Simulation summary

the Cd₃HgTe₄(100) surface (space group No. 215) (terminated by Cd (out of HgCd), with 2 Te beneath, from the bulk band edges) was studied in HSE06 hybrid DFT, where its CBM depth below vacuum equals 4.31 eV.